Calculated properties

monoclinic CsV₅Se₈ (C2/m, #12) by GGA-PBEsol (remark: doubtful) → a-axis length 18.11 angstrom, b lattice parameter 3.422 angstrom, length of lattice vector c 9.199 angstrom
orthorhombic La₂NiSn₄(110) slab (Amm2, #38), t_film = 4.8 Å by HSE12s → mean density of states in a window of roughly ±0.2 eV centred on E_F 0.451 states/eV per atom
monoclinic Al₄Zr₂C₅ (C2/m, #12), selenium atom occupying a carbon lattice site (next to 6 Zr), 1/15 substitution by r²SCAN → a-axis length 5.865 angstrom, b lattice parameter 3.386 angstrom, length of lattice vector c 13.97 angstrom, average distance from the impurity site to the 6 nearest atoms 2.594 angstrom, relative change in volume per atom 3.835 %
CsYSnCl6 (P312), (11-20) surface, 3.6 Å film by GGA-PBEsol → mean nearest-neighbor separation 2.585 angstrom, film thickness t from the outermost nuclear positions 3.360 angstrom, shortest interatomic distance 2.480 angstrom
tetragonal HfTa₂Mn₃(110) slab (P4/mmm, #123), t_film = 8.6 Å by HSE → theoretical energy band gap 0.00 eV
cubic LaYAg₂(110) slab (Fm3̄m, #225), t_film = 7.8 Å by LDA → electron work function 3.33 eV
BiSF, 2D sheet by r²SCAN (remark: doubtful) → IP 7.31 eV
cubic RhZn₇ (Fm3̄m, #225), neutral rhodium-on-zinc antisite defect (next to 12 Zn), cell size N_atoms = 32 by r²SCAN+D3(BJ)-ATM → mean density of states in a window of roughly ±0.4 eV centred on E_F 0.349 states/eV per atom
hexagonal CaCuSn(101̄0) slab (P6̄2m, #189), t_film = 12.7 Å by HSE → electron work function 3.04 eV
monoclinic Ag₂SnTe₃ (Cc, #9), sulfur atom occupying a tellurium lattice site (site 3 of 3), 1/18 substitution by GGA-PBEsol → ΔE_sub -0.22 eV
rhombohedral Ga₃Al₂N₃P₂(112̄0) slab (R3m, #160), t_film = 6.8 Å by r²SCAN → theoretical energy band gap 1.34 eV
NaH3O2 (Pbca), sheet, 2 layers by rVV10 (remark: doubtful: two programs disagree under rVV10) → electron effective mass 0.59 m_e
tetragonal Ta₂AuAl(110) slab (P4mm, #99), t_film = 8.0 Å by HSEsol → electron work function 4.55 eV
tetragonal ordered Hg₀.₅Zn₀.₅Se(110) slab (I4̄2d, #122), t_film = 4.2 Å by HSE → CBM depth below vacuum 3.64 eV
rhombohedral Ti₃Mo₂(0001) slab (R3̄m, #166), t_film = 9.1 Å by HSE → electron work function 3.62 eV
orthorhombic HfMoN₂ (Pnma, #62) by rev-vdW-DF2 → mean density of states in a window of roughly ±0.4 eV centred on E_F 0.273 states/eV per atom
CdMn₂Br₆, selenium atom occupying a bromine lattice site in a sheet, 1/24 substitution by GAM → total spin magnetic moment of the cell 39 μ_B, largest single-site spin moment (m_max) 4.528 μ_B
rhombohedral Y₄RuIr₂ (R3̄m, #166) by OFR2 → mean density of states in a window of roughly ±0.2 eV centred on E_F 0.491 states/eV per atom
hexagonal HfNbN₂ (P6̄m2, #187), phosphorus atom occupying a nitrogen lattice site (next to 3 Hf and 3 Nb), 1/24 substitution by r²SCAN (remark: doubtful: two programs disagree under PBEsol) → ΔE_sub 3.59 eV
hexagonal VCoSi (P6₃mc, #186), tungsten atom occupying a vanadium lattice site, 1/12 substitution by GGA-PBEsol → mean density of states in a window of roughly ±0.4 eV centred on E_F 0.631 states/eV per atom
triclinic Cd₅ZnSe₅Te (P1, #1), sulfur atom occupying a selenium lattice site (site 2 of 5), 1/10 substitution by evGW@r²SCAN → theoretical maximum bandgap in the neighbourhood of the Fermi energy 1.513 eV, theoretical highest occupied to lowest unoccupied eigenvalue gap 1.513 eV
rhombohedral CoMn₂TiO₆ (R3, #146), cadmium atom occupying a manganese lattice site (site 1 of 2), 1/8 substitution by GGA-PBEsol (remark: doubtful: the moment doesn't fit the electron count, so bands are partly filled on this k-mesh) → total spin magnetic moment of the cell 18.84 μ_B, largest single-site spin moment (m_max) 3.781 μ_B
Co3RhSb8 (P1) by PET-OMat-S (machine-learned potential) → formation energy per atom -0.23 eV per atom
monoclinic ZrSSe (P2/m, #10), neutral sulfur-on-selenium antisite defect, cell size N_atoms = 24 by DSH → theoretical maximum bandgap in the neighbourhood of the Fermi energy 1.339 eV, theoretical highest occupied to lowest unoccupied eigenvalue gap 1.339 eV; vs measured: ZrSSe (P-3m1): band gap = 1.46 eV (single crystal, n-type, approximate)